Within r²SCAN, cubic CrNi5 [F-43m] (remark: not the ground state) is found to have a frequency of the lowest Γ-point optical mode (negative values denote imaginary frequencies) of -29.80 1/cm. Within PBEsol, tetragonal Ti3Ni2Ga [P4/mmm] is found to have an elastic stiffness coefficient c33 of 207.9 GPa, an elastic stiffness coefficient c44 of 62.56 GPa, a ħω_p (directional average) of 4.031 eV, a bare in-plane plasma frequency ω_p,ab of 4.273 eV, a free-carrier plasma energy in the c direction of 3.497 eV and a direction-averaged ρλ of 9.388 10⁻¹⁶ Ω m². Co2Al2Ge [P-3m1] was studied in MACE-MPA-0 (machine-learned potential) (remark: without LO-TO splitting), where its highest phonon wavenumber at q = 0 (without LO–TO splitting) equals 331 1/cm. Within r²SCAN, hexagonal TiMoAl [P63/mmc] (fixed TiNbAl cell) is found to have an average nearest-neighbour interatomic distance of 2.682 Å and a mean distance d_avg of the 14 nearest atoms from the Mo site of 2.951 Å.